## Ca2YNbO6 in C2/m
r2SCAN results
electron effective mass: 0.99 electron masses

## cubic K2PtBr6 in Fm-3m
r2SCAN+rVV10 results
electron effective mass: 0.45 electron masses

## SiO2 in Cmc21
r2SCAN results
electron effective mass: 0.61 electron masses
experiment: SiO2 (amorphous): electron mass 0.5 m_e (film, tunnelling effective mass, thermally grown thin oxide, Fowler-Nordheim tunnelling)

## PbHoCuSe3 in Pnma
r2SCAN results
electron effective mass: 0.60 electron masses